When ML NbOCl$_2$ (structure type: NbOI$_2$) (at +2% strain along the metal-oxygen chain axis with the other axis held, in a form with no polar shift, on the polar form's lattice) is calculated with DFT-r2SCAN (remark: not checked against measurements), the energy change on going from the polar form to this one is 199.83 meV per 8-atom cell.